Compound	Space group	System	Theory	Result	experiment
cubic CoCu	No. 221	-	PBEsol	near-Fermi-level density of states (DOS, window half-width ≈ 0.2 eV) 0.862 states/eV per atom; average electron speed at the Fermi level 3.312 10⁵ m/s; degree of spin polarisation around EF -66.10 %; maximum site-projected spin moment 1.436 Bohr magnetons	-
tetragonal Au5Zn4Pb	No. 123	on the lattice of Au5Zn4Ge	PBEsol	near-Fermi-level density of states (DOS, window half-width ≈ 0.2 eV) 0.264 states/eV per atom	-
BaSrNi2Zn2Ge4	C222	at 12 GPa	r²SCAN+SOC	near-Fermi-level density of states (DOS, window half-width ≈ 0.2 eV) 0.439 states/eV per atom	-
MgZrPd2	Cmmm	+3% biaxial strain in the (100) plane	r2SCAN	near-Fermi-level density of states (DOS, window half-width ≈ 0.2 eV) 0.659 states/eV per atom; elastic strain energy 12.28 meV atom⁻¹; mean biaxial stress (tension positive) 3.468 GPa	-
rhombohedral Co5In2Ni	No. 160	-	r2SCAN	near-Fermi-level density of states (DOS, window half-width ≈ 0.2 eV) 0.773 states/eV per atom; degree of spin polarisation around EF -55.43 %; maximum site-projected spin moment 2.135 Bohr magnetons	-
AgAuSn	F-43m	-	LDA	near-Fermi-level density of states (DOS, window half-width ≈ 0.2 eV) 0.357 states/eV per atom; average electron speed at the Fermi level 11.47 10⁵ m/s; VRH shear modulus G 9.86 GPa; E_VRH 28.66 GPa; elastic stiffness coefficient c11 111.2 GPa; elastic stiffness coefficient c12 98.91 GPa	-
rhombohedral TiRuNiSi3	No. 160	on the lattice of WRuNiSi3	r2SCAN	near-Fermi-level density of states (DOS, window half-width ≈ 0.2 eV) 0.452 states/eV per atom	-
tetragonal FeTi2Si2	No. 127	+1.5% biaxial strain in the (100) plane, other dimensions held	r2SCAN	near-Fermi-level density of states (DOS, window half-width ≈ 0.2 eV) 0.441 states/eV per atom; degree of spin polarisation around EF -19.80 %; maximum site-projected spin moment 2.367 Bohr magnetons	-
CuPtNi2Al2	Amm2	-	HISS	near-Fermi-level density of states (DOS, window half-width ≈ 0.2 eV) 0.263 states/eV per atom	-
tetragonal MgScBi	No. 129	-	PBEsol	near-Fermi-level density of states (DOS, window half-width ≈ 0.2 eV) 0.872 states/eV per atom; VRH shear modulus G 22.46 GPa; E_VRH 58.15 GPa; elastic stiffness coefficient c11 76.71 GPa; elastic stiffness coefficient c12 12.51 GPa; elastic stiffness coefficient c13 40.58 GPa	-
tetragonal Hf2WPt	No. 123	-	BEEF-vdW	near-Fermi-level density of states (DOS, window half-width ≈ 0.2 eV) 0.684 states/eV per atom; average electron speed at the Fermi level 4.476 10⁵ m/s; VRH shear modulus G 68.63 GPa; E_VRH 182.5 GPa; elastic stiffness coefficient c11 256.4 GPa; elastic stiffness coefficient c12 159.4 GPa	-
tetragonal Mn6GaGe	No. 123	-	HSEsol	near-Fermi-level density of states (DOS, window half-width ≈ 0.2 eV) 0.358 states/eV per atom; degree of spin polarisation around EF 20.47 %; maximum site-projected spin moment 4.436 Bohr magnetons	-
tetragonal CaLaMn4Ge4	No. 123	-	PBEsol	near-Fermi-level density of states (DOS, window half-width ≈ 0.2 eV) 0.684 states/eV per atom; degree of spin polarisation around EF -22.63 %; VRH shear modulus G 57.06 GPa; E_VRH 144.0 GPa; elastic stiffness coefficient c11 156.9 GPa; elastic stiffness coefficient c12 81.22 GPa	-
CdCo2AsP	I4mm	-	PBEsol	near-Fermi-level density of states (DOS, window half-width ≈ 0.2 eV) 0.662 states/eV per atom; degree of spin polarisation around EF -8.35 %; maximum site-projected spin moment 0.220 Bohr magnetons	-
hexagonal MnCoSi	No. 189	-	WC	near-Fermi-level density of states (DOS, window half-width ≈ 0.2 eV) 0.757 states/eV per atom; degree of spin polarisation around EF -12.24 %; maximum site-projected spin moment 2.609 Bohr magnetons	MnCoSi (TiNiSi type, Pnma): ordered moment = 2.6 μB (for Mn)
Mn5Pt	Pmmm	-	r2SCAN	near-Fermi-level density of states (DOS, window half-width ≈ 0.2 eV) 0.908 states/eV per atom	-